Calculated properties

formula, space group, case, theory, remark, result
gas-phase reaction Hf(CH3O)3Cp + SiH3NHSiH3 → Hf(N(SiH3)2)(CH3O)2Cp + CH3OH, -, second reactant: a molecular model of an imide bridge; surface modeled: silicon nitride, transition-state theory with Eckart tunneling on PW6B95-D3(BJ)//ωB97X-D3(BJ), not checked against measurements, log₁₀ of the rate coefficient in cm³ molecule⁻¹ s⁻¹ at 100 °C in the high-pressure limit -20.8; log₁₀ of the rate coefficient in cm³ molecule⁻¹ s⁻¹ at 200 °C in the high-pressure limit -19.8; log₁₀ of the rate coefficient in cm³ molecule⁻¹ s⁻¹ at 300 °C in the high-pressure limit -19.2; log₁₀ of the rate coefficient in cm³ molecule⁻¹ s⁻¹ at 400 °C in the high-pressure limit -18.6
amorphous In-Ga oxide (In:Ga = 1:1), -, "O atom (bonded to 2 In and 1 Ga; to 4 In without the defect; 3.33 Å from the defect) at interstitial H (charge -1; as a hydroxyl; nearest metals Ga at 2.4 Å, In at 2.5 Å, In at 2.6 Å, Ga at 2.6 Å and Ga at 2.8 Å)", DFT (r2SCAN), "such values missed their lab check; a learned potential made the glass; it may ionize in a larger cell; metals trap two of the electrons, and in HSE06 such forms are almost never as stable as charge +1; includes a lasting rearrangement of the glass", ¹⁷O NMR quadrupolar coupling parameter C_Q 5.89 MHz; asymmetry parameter of the nuclear quadrupole interaction 0.66
GaN, -, "Ga-site Sr (Sr_Ga), q = 0, S = 1/2, approximate Cs symmetry", hybrid DFT (HSE06), -, integrated spin density summed over all Ga sites -0.02 electrons; integrated spin density summed over all N sites 0.97 electrons; integrated spin density summed over all Sr sites 0.05 electrons
hexagonal La2O3, -, "La-site Sb (Sb_La), μ_tot(q = +2) = 0 μB, μ_tot(q = +1) = 1 μB, q = +1 in a metastable atomic configuration", DD-r2SCAN, one charge is never the lowest (negative U); one vibration describes it poorly; the host also self-traps holes; such values missed their lab check, emission linewidth at 0 K for hole capture by the +1 charge state 0.42 eV
added oxygen atom in amorphous Ni55W45, -, "single supercell, most stable site, W neighbour distances 2.06, 2.19, 2.21, 2.23, 2.46 Å, ZPE-uncorrected", DFT (r2SCAN), "not checked against measurements; the glass itself settled at a site, which makes this unsure; a cell of the glass isn't fully settled; a most stable site has a host atom moved to another place, and a lower one may have been missed; a learned potential made the glass", energy of solution per solute atom at the most favorable site with respect to gas-phase triplet O2 -2.63 eV
dissociation of adsorbed CH3C(CH2)(CH3)NH2 into adsorbed CH3C(CH)(CH3)NH2 and H on Co(0001), -, -, optB88-vdW//rev-vdW-DF2, not checked against measurements, ΔE_rxn (species adsorbed separately) -0.20 eV
bare monoclinic HfO2(001) substrate, -, "ordered monolayer of the phosphonic acid C11H26NO3P (R-PO(OH)2 → RPO3H* + H*, R = 11-aminoundecyl, H* on a surface anion), coverage 2.53 molecules nm⁻², 2 per surface cell", r2SCAN+rVV10 on rev-vdW-DF2 geometries, "not checked against measurements; the surface may rebuild to a lower form; protons moved, so the layer isn't quite the equation's product; includes a rearrangement of the surface", "per-molecule reaction energy ΔEr (from the uncoated surface and gaseous reactant, ΔEr < 0 favorable) -5.13 eV"
"freestanding Hf0.5Zr0.5O2 membrane with (101) faces and 8 cation layers, derived from the polar oIII polymorph (Pca2_1)", -, "polarization along c, alternating Hf/Zr cation planes, biaxially strained by -3%, bare surfaces", r2SCAN+rVV10, not checked against measurements; it may have no barrier to the lower form; only metastable, "polar displacement in the middle of the film as a fraction of the bulk value, along the bulk displacement direction 61 %; magnitude of the lateral cation–anion polar displacement at the film's mid-thickness 0.205 Å; polar displacement Δz (cation minus anion) in the central layers of the slab, toward the positive surface 0.064 Å"
Cu, No. 225, "ordered alloy with Ga on 1 of 16 Cu sites, neutral Cu15Ga cell with Im-3m symmetry, [110] tension, lateral contraction and shears free to relax", DFT-PBEsol, not checked against measurements; earlier instabilities weren't tested, "ideal tensile strength (ITS, first local maximum in true stress) 5.17 GPa; engineering strain at the peak of the tensile stress–strain curve 7.5 %; solute-induced relative change in the host's ideal strength in tension -8.9 %"
hydroxylated α-cristobalite SiO2(101) with 4.9 single silanols per nm², -, "reaction O-Ni(C5H5)* + H2 → O-NiH* + CpH (co-reactant's ligand exchange; following O-H* + NiCp2 → O-Ni(C5H5)* + CpH; the grafted Ni is bonded to one O of the surface), A = 1.63 nm² per surface cell", r2SCAN+rVV10, -, "R(H-C) in the transition-state geometry, new bond 1.55 Å; R(Ni-H) in the transition-state geometry, new bond 1.44 Å; transition-state interatomic distance of the H–H bond broken in the reaction 2.15 Å; TS bond length r(Ni–C), shortest of 5 bonds broken in the reaction 2.00 Å; TS bond length r(Ni–C), longest of 5 bonds broken in the reaction 2.19 Å; lower bound on ν_imag at the transition state 676 cm-1"
wurtzite Al0.67Sc0.33N carrying Si on the cation sublattice at 8.33% site occupancy and C on the anion sublattice at 8.33% site occupancy, -, "zero external stress, single Al28Sc16Si4C4N44 SQS cell, concerted ferroelectric switching via layered hexagonal geometry", r2SCAN+rVV10, -, "mean anion displacement between the two polarization states, relative to the cations 1.013 Å; effective charge per anion over the polarisation reversal path -3.10 e"
α-quartz GeO2, P3121, "interstitial H next to interstitial H, charge +1, spin 1/2, about C1 symmetry, nucleus: O with 1 H at 0.98 Å and 2 Ge at 1.80 to 2.19 Å, 2.19 Å from the atom with the most spin", hybrid DFT (HSE06), this charge is never the stable one, local p-channel spin population (PAW-sphere projection) 0.082 electrons